Formula, Space group, Case, Method, Remark, ΔH_f [eV/atom]
ordered Al₀.₂₅Ga₀.₇₅P, "R3m, #160", -, SevenNet-0 (machine-learned potential), -, -0.48
GeSi5, P3m1, -, DFT-PBEsol, -, 0.01
Cd₃NiLu, "Pm3̄m, #221", -, DFT-PBE, -, -0.16
Zn₂Mg₂S₃Se, "P3m1, #156", -, PET-OMat-S (machine-learned potential), -, -1.08
Ga₂In₂N₃As, "Cm, #8", -, PET-OMAD-S (machine-learned potential), -, -0.07
HfSeTe, "P6̄m2, #187", -, r2SCAN+rVV10, doubtful: it includes the strain energy of another functional's geometry, -1.06
AlGa₂In₃As₆, "C2, #5", -, PET-OMat-S (machine-learned potential), -, -0.29
AlB₅N₄P₂, "Amm2, #38", -, MACE-MPA-0 (machine-learned potential), doubtful: it includes the strain energy of another functional's geometry, -0.23
ordered TiGe₀.₂₅Si₀.₇₅, "R3, #146", -, MACE-MPA-0 (machine-learned potential), -, -0.54
Ti₂WVO₈, "Pmmm, #47", -, DFT (LDA), doubtful: it includes the strain energy of another functional's geometry, -2.96
CoRh, "Imma, #74", -, DFT (LDA), "doubtful: the cells may be in different spin or electronic states, so their differences needn't come from the stated change", 0.10
AlRuLa₂O₆, "P4/mmm, #123", -, DFT-PBE, doubtful: it includes the strain energy of another functional's geometry, -2.53
Ga₂In₄PSb₅, "P3m1, #156", -, PET-OMAD-S (machine-learned potential), -, -0.08
Zr₃Sr₂BaO₉, "P3̄m1, #164", -, SevenNet-l3i5 (machine-learned potential), -, -3.20
ordered CdS₀.₅Se₀.₅, "P4/nmm, #129", -, rev-vdW-DF2, -, -0.55
GaCrNi₂O₅, "P6₃/mmc, #194", -, PBE+U, -, -1.53
Sn₂Sr, "P6/mmm, #191", -, PBEsol+D3(BJ), -, -0.54
InBN₂, "R3m, #160", -, PET-MAD-S 1.6 (machine-learned potential), -, 0.05
Sn₃ZnO₄, "P4mm, #99", -, DFT-r2SCAN, doubtful: it includes the strain energy of another functional's geometry, -1.30
SnPSe₃, "P2₁/c, #14", -, vdW-DF2, -, -0.28
Sn₂AuEu, "Cmcm, #63", -, PBE+U, -, -0.55
AuLiS, "P6₃/mmc, #194", -, PBE+D3(BJ), doubtful: it relaxed to a cell whose proportions differ from the given one's by over 8%, -0.54
VMoSe2Te2, -, sheet, DFT-PBEsol, -, -0.42
Ho3Cr3B7P, Pmm2, -, DFT-PBE, -, -0.35